Crystal  System  Functional  Remark  Result
amorphous InGaZnO4 (cooled at 3 K/ps)  In atom (bonded to 6 O; 3.48 Å from the defect) at an O vacancy (charge 0; the missing O was bonded to 1 Ga and 2 Zn; nearest metals Zn at 1.5 Å, Ga at 1.7 Å, Zn at 1.9 Å, Zn at 3.2 Å and Zn at 3.5 Å)  r²SCAN  such values missed their lab check, which had only other elements; a learned potential made the glass  quadrupole coupling C_Q of ¹¹⁵In -358 MHz; field-gradient asymmetry η 0.48
amorphous In-Ga-Zn-O (In:Ga:Zn = 2:1:2)  In atom (bonded to 5 O; to 4 O without the defect; 3.98 Å from the defect) at an O vacancy (charge +2; the missing O was bonded to 1 Ga and 3 Zn; nearest metals Ga at 1.8 Å, Zn at 2.0 Å, Zn at 2.2 Å, Zn at 2.7 Å and In at 3.6 Å)  r²SCAN  such values missed their lab check, which had only other elements; a learned potential made the glass  quadrupole coupling C_Q of ¹¹⁵In -268 MHz; field-gradient asymmetry η 0.35
a-In2O3  In atom (bonded to 5 O; 2.58 Å from the defect) at interstitial H (charge +1; as a hydroxyl; nearest metals In at 2.6 Å, In at 2.6 Å, In at 2.9 Å, In at 3.0 Å and In at 3.2 Å)  r²SCAN  such values missed their lab check, which had only other elements; a learned potential made the glass  quadrupole coupling C_Q of ¹¹⁵In 165 MHz; field-gradient asymmetry η 0.81
amorphous In-Ga-Zn oxide (In:Ga:Zn = 4:2:3)  In atom (bonded to 5 O; to 6 O without the defect; 2.56 Å from the defect) at an O vacancy holding two H (charge 0; as two H on metals; the missing O was bonded to 4 In; nearest metals In at 2.1 Å, In at 2.2 Å, In at 2.6 Å, In at 2.6 Å and In at 3.3 Å)  r²SCAN  such values missed their lab check, which had only other elements; a learned potential made the glass; the sign means little, as η is near 1  quadrupole coupling C_Q of ¹¹⁵In -285 MHz; field-gradient asymmetry η 1
amorphous In-Zn oxide (In:Zn = 5:1)  In atom (bonded to 5 O; 3.73 Å from the defect) at an O vacancy holding one H (charge +1; as H on metal; the missing O was bonded to 1 In and 2 Zn; nearest metals In at 1.8 Å, Zn at 2.1 Å, Zn at 2.7 Å, In at 3.6 Å and In at 3.6 Å)  LAK on r2SCAN geometries  such values missed their lab check, which had only other elements; a learned potential made the glass  quadrupole coupling C_Q of ¹¹⁵In 225 MHz
amorphous In-Ga-Zn oxide (In:Ga:Zn = 2:1:1)  In atom (bonded to 5 O; 2.68 Å from the defect) at interstitial H (charge +1; as a hydroxyl; nearest metals Zn at 2.5 Å, In at 2.7 Å, In at 2.8 Å, In at 3.2 Å and In at 3.2 Å)  r²SCAN  such values missed their lab check, which had only other elements; a learned potential made the glass  quadrupole coupling C_Q of ¹¹⁵In -179 MHz; field-gradient asymmetry η 0.51
amorphous In-Ga-Zn oxide (In:Ga:Zn = 1:3:6)  In atom (bonded to 4 O; to 5 O without the defect; 3.66 Å from the defect) at interstitial H (charge -1; as H on metal; nearest metals Ga at 1.6 Å, Zn at 1.9 Å, Ga at 2.5 Å, Zn at 3.2 Å and Zn at 3.5 Å)  HSE06 on r2SCAN geometries  such values missed their lab check, which had only other elements; a learned potential made the glass; usually not the lowest form at this charge  quadrupole coupling C_Q of ¹¹⁵In 258 MHz
amorphous In-Ga-Zn-O (In:Ga:Zn = 3:2:1)  In atom (bonded to 5 O; 2.49 Å from the defect) at interstitial H (charge -1; as H on metal; nearest metals Ga at 1.8 Å, In at 2.0 Å, Zn at 2.4 Å, In at 2.5 Å and Ga at 2.8 Å)  HSE06 on r2SCAN geometries  such values missed their lab check, which had only other elements; a learned potential made the glass; usually not the lowest form at this charge; includes a lasting rearrangement of the glass  quadrupole coupling C_Q of ¹¹⁵In 152 MHz
amorphous In-Ga-Zn-O (In:Ga:Zn = 3:1:2)  In atom (with a share of the trapped electrons; neighbours O at 2.10, 2.19, 2.22 and 2.34 Å; nearest metal In at 2.81 Å; 3.29 Å from the defect) at interstitial H (charge -1; as a hydroxyl; nearest metals In at 2.6 Å, In at 2.7 Å, In at 3.0 Å, In at 3.0 Å and In at 3.1 Å)  LAK on r2SCAN geometries  such values missed their lab check, which had only other elements; a learned potential made the glass; the structure isn't a minimum in HSE06; it may ionize in a larger cell; metals trap two of the electrons, and in HSE06 such forms are almost never as stable as charge +1; includes a lasting rearrangement of the glass  quadrupole coupling C_Q of ¹¹⁵In -242 MHz; field-gradient asymmetry η 0.21
amorphous In-Ga-Zn-O (In:Ga:Zn = 3:1:1)  In atom (bonded to 6 O; 3.44 Å from the defect) at an O vacancy (charge +2; the missing O was bonded to 2 In and 1 Ga; nearest metals Ga at 1.9 Å, In at 2.2 Å, In at 2.2 Å, In at 3.4 Å and In at 3.8 Å)  r²SCAN  such values missed their lab check, which had only other elements; a learned potential made the glass; includes a lasting rearrangement of the glass  quadrupole coupling C_Q of ¹¹⁵In -197 MHz; field-gradient asymmetry η 0.64
amorphous In-Ga-Zn-O (In:Ga:Zn = 5:1:6)  In atom (bonded to 5 O; 3.76 Å from the defect) at an O vacancy (charge 0; the missing O was bonded to 1 In and 3 Zn; nearest metals In at 1.5 Å, Zn at 1.5 Å, Zn at 2.4 Å, Zn at 2.9 Å and In at 3.5 Å)  HSE06 on r2SCAN geometries  such values missed their lab check, which had only other elements; a learned potential made the glass; it may ionize in a larger cell  quadrupole coupling C_Q of ¹¹⁵In 81 MHz
amorphous In-Ga-Zn-O (In:Ga:Zn = 10:1:1)  In atom (bonded to 4 O and 1 H; to 5 O without the defect; 1.99 Å from the defect) at an O vacancy holding one H (charge +1; as H on metal; the missing O was bonded to 3 In and 1 Zn; nearest metals In at 2.1 Å, In at 2.2 Å, Zn at 2.4 Å, In at 2.8 Å and In at 3.4 Å)  HSE06 on r2SCAN geometries  such values missed their lab check, which had only other elements; a learned potential made the glass  quadrupole coupling C_Q of ¹¹⁵In 168 MHz
amorphous In-Ga-Zn oxide (In:Ga:Zn = 1:4:1)  In atom (bonded to 6 O; to 5 O without the defect; 2.92 Å from the defect) at interstitial H (charge -1; as a hydroxyl; nearest metals Ga at 2.4 Å, Ga at 2.5 Å, In at 2.6 Å, Ga at 2.7 Å and In at 2.9 Å)  HSE06 on r2SCAN geometries  such values missed their lab check, which had only other elements; a learned potential made the glass; metals trap two of the electrons, and in HSE06 such forms are almost never as stable as charge +1; includes a lasting rearrangement of the glass  quadrupole coupling C_Q of ¹¹⁵In 198 MHz
amorphous In-Ga-Zn-O (In:Ga:Zn = 4:1:1)  In atom (bonded to 5 O at 2.04 to 2.31 Å), pristine, quenched model 2  HSE06 on r2SCAN geometries  such values missed their lab check, which had only other elements; a learned potential made the glass  quadrupole coupling C_Q of ¹¹⁵In -182 MHz
amorphous In-Ga-Zn oxide (In:Ga:Zn = 5:1:3)  In atom (bonded to 6 O at 2.11 to 2.34 Å), defect-free, quenched sample 4  r2SCAN with semicore states  such values missed their lab check, which had only other elements; a learned potential made the glass  quadrupole coupling C_Q of ¹¹⁵In -189 MHz
In-Ga-O in the amorphous phase (In:Ga at. ratio 1:1)  In atom (bonded to 6 O; to 5 O without the defect; 3.34 Å from the defect) at an O vacancy holding one H (charge +1; as H on metal; the missing O was bonded to 3 In and 1 Ga; nearest metals Ga at 1.8 Å, In at 2.3 Å, In at 2.4 Å, Ga at 3.2 Å and In at 3.3 Å)  r²SCAN  such values missed their lab check, which had only other elements; a learned potential made the glass  quadrupole coupling C_Q of ¹¹⁵In 283 MHz; field-gradient asymmetry η 0.48